{"formula": "InAl3Bi4", "sg": "Cm", "xc": "AM05", "remark": "without LO-TO splitting", "top optical phonon [cm⁻¹]": 288}
{"formula": "Sc2HfIr2", "sg": "P-3m1", "case": "uniaxial strain ∥ [11-20]: +1.5%", "xc": "HSE06 hybrid DFT", "calculated band gap [eV]": 0.00}
{"formula": "Mg2SiO4", "sg": "Cmc21", "case": "+1.2% biaxial strain in the (001) plane", "xc": "r2SCAN meta-GGA", "longest distance from Mg to its first shell of neighbours [Å]": 2.120, "strain normal to the (001) plane [%]": -0.631}
{"formula": "Hg4SSe3", "sg": "P-4m2", "xc": "DFT (PBEsol)", "volume [Å³ per atom]": 27.9}
{"formula": "In2SeS", "sg": "Pmn21", "xc": "PET-MAD-S 1.6 (machine-learned potential)", "remark": "without LO-TO splitting", "top optical phonon [cm⁻¹]": 312}
{"formula": "Ru3CdAl4", "sg": "Pmmm", "xc": "r2SCAN meta-GGA", "volume [Å³ per atom]": 14.1}
{"formula": "GaAl6BN8", "sg": "F-43m", "case": "at 4.5 GPa", "xc": "r2SCAN meta-GGA", "calculated band gap [eV]": 3.83}
{"formula": "RuCu2", "sg": "P-3m1", "xc": "DFT (PBEsol)", "resistivity times mean free path, ρλ (in the basal plane) [10⁻¹⁶ Ω m²]": 5.330, "resistivity times mean free path, ρλ (along c) [10⁻¹⁶ Ω m²]": 8.255}
{"formula": "Pb2Zn2SSe3", "sg": "R3m", "case": "using the Hg2Zn2SSe3 cell parameters", "xc": "DFT (PBEsol)", "lowest optical phonon at the zone centre (negative if imaginary) [cm⁻¹]": -48.22}
{"formula": "LaCu2Al3", "sg": "P6/mmm", "xc": "PET-OMAD-S (machine-learned potential)", "remark": "without LO-TO splitting", "top optical phonon [cm⁻¹]": 395}
{"formula": "V2Pt3Zn", "sg": "P4/mmm", "case": "+0.75% uniaxial strain along [001]", "xc": "SevenNet-l3i5 (machine-learned potential)", "remark": "without LO-TO splitting", "top optical phonon [cm⁻¹]": 275}
{"formula": "TiGe2", "sg": "I4/mmm", "expt.": "TiGe2 (Fddd): band gap = 0 eV (metallic, no gap)", "xc": "HSE06 hybrid DFT", "calculated band gap [eV]": 0.00}
{"formula": "RhPtAl2", "sg": "I4/mmm", "xc": "r2SCAN+SOC", "energy of formation [eV per atom]": -1.07}
{"formula": "SnTe3", "sg": "P4/mmm", "xc": "MS-PBEl", "volume [Å³ per atom]": 31.7}
{"formula": "NaRhSe2", "sg": "R-3m", "xc": "HSE06 hybrid DFT", "volume [Å³ per atom]": 20.3}
{"formula": "MgTa2C", "sg": "P63/mmc", "xc": "DFT-LDA", "density of states within about 0.2 eV of the Fermi level [states/eV per atom]": 0.373}
{"formula": "Si5CGe4", "sg": "I-4m2", "case": "at 3 GPa", "xc": "r2SCAN meta-GGA", "remark": "without LO-TO splitting", "top optical phonon [cm⁻¹]": 569}
{"formula": "Mo3Rh2Co", "sg": "P-6m2", "xc": "mBEEF", "density of states within about 0.2 eV of the Fermi level [states/eV per atom]": 0.950, "spin polarisation near the Fermi level [%]": -6.56, "largest spin moment on one atom [μB]": 1.186}
{"formula": "monoclinic double perovskite Sr2CrSbO6", "sg": "C2/m", "xc": "HSE06 hybrid DFT", "volume [Å³ per atom]": 12.2}
{"formula": "SnHfO3", "sg": "R3m", "xc": "DFT (PBEsol)", "long-wavelength refractive index (mean over directions)": 2.413, "birefringence (extraordinary less ordinary index)": -0.086}
{"formula": "LaAu2Cd2", "sg": "I4/mmm", "xc": "r2SCAN meta-GGA", "resistivity at 300 K [μΩ cm]": 16.1}
{"formula": "Tl2HgSiSe4", "sg": "I-42m", "case": "under +3.6% shear between [110] and [001]", "xc": "HSE06 hybrid DFT", "calculated smallest direct gap [eV]": 1.477, "energy relative to the unstrained cell [meV/atom]": 0.716, "shear stress [GPa]": 0.238}
{"formula": "ZnCN2", "sg": "I-42d", "case": "uniaxial strain ∥ [110]: -0.5%", "xc": "HSE06 hybrid DFT", "calculated smallest direct gap [eV]": 5.278, "energy relative to the unstrained cell [meV/atom]": 0.061, "uniaxial stress, positive in tension [GPa]": -0.318}
{"formula": "MgCd3S4", "sg": "C2/m", "xc": "LC-ωPBE", "calculated band gap [eV]": 6.36}